* zinc-blende GaP in F-43m, Ir on Ga's site, net spin 0 μB at charge 0 and 1 μB at charge -1, in a metastable form at charge -1: DD-r²SCAN (remark: the spin is unsure; a lower electronic state was found; from an extrapolated curve; such barriers missed their lab check, and real ones can be far lower) classical activation energy for hole capture at charge -1, from the CC diagram 1.27 eV